Calculated properties

With r²SCAN+rVV10, we obtain for a freestanding (110)-oriented Hf0.5Zr0.5O2 thin film 8 cation layers thick, cut from the ferroelectric orthorhombic Pca2_1 phase (polar axis c, Hf and Zr in alternate planes, bare) (remark: not checked against measurements) a spacing between cation layers 1 and 2 (counted from the surface, mean of both faces) of 1.296 Å, a spacing between cation layers 2 and 3 (counted from the surface, mean of both faces) of 2.226 Å, a spacing between cation layers 3 and 4 (counted from the surface, mean of both faces) of 1.483 Å and a spacing between cation layers 4 and 5 (counted from the surface, mean of both faces) of 2.130 Å.
Calculations on a free-standing rutile (P42/mnm) SnO2(110) slab with 8 cation layers (bare) with r²SCAN+rVV10 (remark: not checked against measurements) yield a spacing between cation layers 1 and 2 (counted from the surface, mean of both faces) of 3.401 Å, a spacing between cation layers 2 and 3 (counted from the surface, mean of both faces) of 3.356 Å, a spacing between cation layers 3 and 4 (counted from the surface, mean of both faces) of 3.357 Å and a spacing between cation layers 4 and 5 (counted from the surface, mean of both faces) of 3.357 Å.
Calculations on a free-standing (001) film of 2 cation layers cut from monoclinic (P21/c) ZrO2 (in-plane lattice relaxed, with areas as cut, bare) with r²SCAN+rVV10 (remark: not checked against measurements; the film left that phase as it relaxed, and what it became depends on the search) yield a spacing between cation layers 1 and 2 (counted from the surface, mean of both faces) of 2.416 Å.
With r²SCAN+rVV10, we obtain for a freestanding (101)-oriented HfO2 thin film 8 cation layers thick, cut from the ferroelectric orthorhombic Pca2_1 phase (polar axis c, with 1 H2O taken up on each face per 36 Å² cell) (remark: not checked against measurements; it may have no barrier to the lower form; only metastable) a spacing between cation layers 1 and 2 (counted from the polarization's positive face) of 1.504 Å, a spacing between cation layers 2 and 3 (counted from the polarization's positive face) of 1.933 Å, a spacing between cation layers 3 and 4 (counted from the polarization's positive face) of 1.804 Å, a spacing between cation layers 4 and 5 (counted from the polarization's positive face) of 1.856 Å, a spacing between cation layers 5 and 6 (counted from the polarization's positive face) of 1.845 Å and a spacing between cation layers 6 and 7 (counted from the polarization's positive face) of 1.907 Å.